DFT results

Formula & Space group & Case & Functional & Result \\
\hline
triclinic CoSeBr & P$\bar{1}$ & Bi-for-Se substitution, 1 out of 12 & mBEEF & net spin moment of the cell 1 μB; largest spin moment on one atom 0.526 μB \\
trigonal SrCaZn$_{2}$Si$_{2}$ (11$\bar{2}$0) surface & P$\bar{3}$m1 & 4.2 Å thick film & BEEF-vdW & work function 3.20 eV \\
tetragonal MgCd$_{2}$HgSe$_{4}$ & I$\bar{4}$2m & - & SevenNet-l3i5 (machine-learned potential) & formation energy -0.67 eV/atom \\
orthorhombic CoNiSi & Pnma & - & DFT (r2SCAN) & formation energy -0.39 eV/atom \\
tetragonal Rb$_{2}$HgGeSe$_{4}$ & I$\bar{4}$ & - & DFT (r2SCAN) & volume 32.5 Å³/atom \\
Pb3CdTe4 & R-3m & (11-20) surface, 4.5 Å film & DFT (r2SCAN) & ionization potential 5.09 eV \\
rhombohedral SnGe$_{3}$ & R$\bar{3}$m & - & BEEF-vdW & density of states within about 0.4 eV of the Fermi level 0.072 states/eV per atom \\
rhombohedral VMoMnFeAl & R3m & In-for-Al substitution, 1 out of 7 & optB88-vdW & density of states within about 0.4 eV of the Fermi level 0.698 states/eV per atom \\